Computed values

Cs2I5Br (Cm) | r²SCAN+rVV10 | mean refractive index change per unit pressure 52.58 10⁻³ per GPa | maximum Brillouin figure of merit n⁷p²/(ρv) 4907 10⁻⁹ m² s/kg
RbKTe (P4/nmm) | r²SCAN+rVV10 | mean refractive index change per unit pressure 15.23 10⁻³ per GPa | stress-optical constant C_max 8.43 per TPa | maximum acousto-optic figure of merit M2 for longitudinal waves 4.80 10⁻¹⁵ s³/kg | maximum Brillouin figure of merit n⁷p²/(ρv) 66.6 10⁻⁹ m² s/kg